First-principles data

| compound | space group | system | theory | density of states within about 0.2 eV of the Fermi level [states/eV per atom] |
|---|---|---|---|---|
| Mn1 Si1 Ta4(1 0 1) | No. 124 | film thickness 3.9 Å | DFT-LDA | 0.985 |
| Ca5 Ga1 Zn4(1 0 1) | No. 123 | film thickness 14.2 Å | SG4 | 0.688 |